Simulation summary

Calculations on a tantalum–yttrium defect pair (Ta_Zr–Y_Zr) in monoclinic ZrO2 (ground-state structure at each charge state q) with HSE06 (remark: the supercell may bias an open shell's anisotropy; not checked against measurements) yield a dE_f/dε_∥ ((001) biaxial strain, tension positive, charge state -1, EF = E_VBM) of -105 meV/% and a strain coefficient of the formation energy for uniaxial stress along [100], tension positive, charge state q = -1, EF = VBM of -60 meV/%.
With DD-r²SCAN, we obtain for C on O's site next to Sr on Hf's site in monoclinic HfO2 [P21/c] (in its lowest form at each charge) (remark: the supercell may bias an open shell's anisotropy; not checked against measurements) a dE_f/dε_∥ ((001) biaxial strain, tension positive, charge state -1, EF = E_VBM) of -419 meV/% and a strain coefficient of the formation energy for uniaxial stress along [100], tension positive, charge state q = -1, EF = VBM of -209 meV/%.